Computed values

compound, symmetry, case, functional, remark, result, lab value
GaB4As3PSb, P1, "+2% equibiaxial strain in (100), other strain components zero", HSE06 hybrid DFT, -, theoretical VBM–CBM gap 1.52 eV, -
Lu2AlNbO7, Cm, under biaxial strain of -0.8% in the (001) plane, GGA-PBEsol, -, volume 14.0 Å3/atom, -
Hf3Ti2In3, Immm, -, GGA-PBEsol, -, volume 19.9 Å3/atom, -
Hf2ScN, P63/mmc, -, GGA-PBEsol, -, volume 17.2 Å3/atom, -
Ni2Si, P63/mmc, on the lattice of Pt2Si, r2SCAN meta-GGA, -, theoretical VBM–CBM gap 0.00 eV, "unstrained Ni2Si (Pnma): band gap = 0 eV (metallic, no gap)"
HfSe2I2, P-1, -, rev-vdW-DF2, -, theoretical VBM–CBM gap 1.14 eV, -
LiLuS2, R-3m, under biaxial strain of -1.5% in the (0001) plane, DD-r2SCANH, -, theoretical VBM–CBM gap 3.42 eV, -
Ag2SiTe3, Cm, +2.25% shear strain between [100] and [010], PET-MAD-S 1.6 (machine-learned potential), -, strain energy 0.244 meV/atom; shear stress component 0.128 GPa, -
Ag2MnTeO6, R3, -, r2SCAN meta-GGA, -, onset of the high-absorption region (α ≥ 10/μm) 1.906 eV; R(589 nm) 26.89 %; refractive index n (λ = 589 nm) 2.978; k (589 nm) 0.684; refractive index n (λ = 193 nm) 1.633; k (193 nm) 0.863, -
TiNi5, Cmmm, -1.5% biaxial strain in the (001) plane, r2SCAN+rVV10, -, N(E) within ~0.2 eV of EF 0.966 states/eV per atom; strain energy 4.146 meV/atom; mean in-plane stress (negative in compression) -4.246 GPa, -
Pt3AgIn2, P4/mmm, -, HSE06 hybrid DFT, doubtful: it includes the strain energy of another functional's geometry, formation energy from the elements -0.43 eV per atom, -
V3Fe4, I4/mmm, under biaxial strain of -1% in the (001) plane, r2SCAN meta-GGA, doubtful, total magnetic moment per atom 0.88 μB/atom, -